Computed values

- Sr₂CoFeO₆ (space group No. 65): HSE06 computed energy band gap 0.00 eV
- Ba(N3)Br (space group P21/m): HSE06 computed energy band gap 5.20 eV
- Li4ZnSe3 (space group Cc): HSE06 computed energy band gap 2.95 eV
- Gd2Si2O7 (space group C2/m): HSE06 computed energy band gap 6.39 eV
- Ba₂HgZnO₂Se₂ (space group No. 156): HSE06 computed energy band gap 1.87 eV
- C₈H₁₉N₂O₂PS₂ (space group No. 2): HSE06 computed energy band gap 4.92 eV
- ordered Ba₀.₅Ca₁.₅Ge (space group No. 26): HSE06 computed energy band gap 0.71 eV
- Ta₂PdPt₆ (space group No. 12): r2SCAN computed energy band gap 0.00 eV
- CsGeH (space group No. 11): HSE06 computed energy band gap 0.97 eV
- BaLaSb₂Te₆ (space group No. 14): HSE06 computed energy band gap 0.42 eV
- SrSnVO₅ (space group No. 15): HSE06 computed energy band gap 2.77 eV
- BaPd(NO₂)₄·H₂O (space group No. 14): HSE06 computed energy band gap 3.86 eV